First-principles data

| Compound | Symmetry | Case | Method | Electron affinity [eV] |
|---|---|---|---|---|
| LuNaS2 | R-3m, no. 166 | (11-20) facet, film thickness 5.8 Å | DFT-PBE | 2.5 |